DFT results

cubic GaSb (space group F-43m, No. 216), fully relaxed (001)[100] shear deformation; r²SCAN; shortest Ga–Sb bond length at peak stress among bonds present in the unstrained crystal 2.62 Å; largest separation of initially neighbouring gallium and antimony atoms at the highest stress reached 2.77 Å